Formula & Symmetry & Method & Result \\
\hline
TlPb2F5 & I4/mmm & r²SCAN+rVV10 & elastic modulus C$_{13}$ 14.52 GPa; elastic modulus C$_{33}$ 45.68 GPa; elastic modulus C$_{44}$ 14.46 GPa; VRH Poisson's ratio 0.288 \\
C6H12N4O8Sn & P-1 & r²SCAN+D3(BJ) & K$_0$ 9 GPa \\